First-principles data

Formula; Symmetry; System; observed; Theory; Remark; Electron effective mass m* [m0]
AuF6GaNa2; C2/m; (100)-plane biaxial strain: +1%, cell clamped out of plane; -; HSE; -; 0.80
orthopyroxene GeMgO3; -; -0.75% biaxial strain parallel to (001); -; DFT-LDA; -; 0.36
O3PbSi; Pmmn; at the lattice parameters of PbCO3; -; r2SCAN+rVV10; doubtful: two programs disagree under rev-vdW-DF2; 0.96
O4ScY; Cm; -; -; GGA-PBEsol; doubtful; 5.20
Nb2NiO6; P-421m; -; -; GGA-PBEsol; -; 5.38
HgMg2S4Zn; I-42m; shear strain of +0.75% between the [100] and [001] directions; -; r²SCAN; -; 0.22
NaBa2Fe2N3; C2/c; -; -; r²SCAN; -; 1.60
C6H10S2; P21/c; (001)-plane biaxial strain: +1.5%, cell clamped out of plane; -; r2SCAN+rVV10; doubtful; 0.87
triclinic tetrathiafulvalene (C6H4S4); -; at 1.5 gigapascals; -; HSE06+D3(BJ); doubtful; 2.18
Br; Cmce; at 1 GPa; -; rVV10; doubtful; 1.33
Sc3B2N5; I-4m2; -; -; r²SCAN; -; 0.68
dry ice (CO2); -; at 0.5 gigapascals; -; MS2; -; 0.70
Cd6S2Se3Te; Pm; -1.6% uniaxial strain parallel to [001]; -; r²SCAN; -; 0.11
C10H10Br2N2Pd; C2/m; -; -; HSE; doubtful; 1.62
C14H6Mn2O6; P-1; at 1.5 GPa; -; HSE06+D3; -; 5.47
Co4NaO8Y; F-43m; (001)-plane biaxial strain: -3%, cell clamped out of plane; -; r²SCAN; doubtful; 1.02
Al2Se4Te; C2/m; -; -; r2SCAN+D3(BJ); -; 0.30
C5FeS5; C2/c; -; -; HSE; -; 2.85
O6WY2; C2/m; -; -; r²SCAN; doubtful; 1.41
C6H14O5; C2; at 1.5 GPa; -; mBEEF; -; 2.74
B2O9S2; C2; at 6 gigapascals; -; r2SCAN+D3(BJ); -; 0.65
BNH2; P43212; at 0.5 GPa; -; r2SCAN+D3(BJ); -; 1.61
GaNaSe2; Ibam; -; -; HSE06+D3; -; 0.33
Cl6Na2Pu; C2/m; -; -; HSE; doubtful; 7.46
C5H8Te3; C2/c; at 6 gigapascals; -; DFT-LDA; -; 0.26
Al6Sn5; R-3c; -; -; HSE; -; 0.08
YTaO4; Cmc21; +3% uniaxial strain along [001], other dimensions held; -; GGA-PBEsol; -; 1.61
C6H8O4; P1; -; -; rVV10; doubtful; 2.54
BrCN; I4mm; -; -; TASK; -; 0.98
S12WY6; R-3; -2.4% biaxial strain parallel to (0001); -; HSE; -; 0.72
O2Si; I4/m; at the lattice parameters of GeO2; O2Si (amorphous): electron mass 0.5 m_e (film, tunnelling effective mass, thermally grown thin oxide, Fowler-Nordheim tunnelling); GGA-PBEsol; -; 0.37
Ga2In4SSe5; P3m1; at 4 gigapascals; -; GLLB-SC; -; 0.12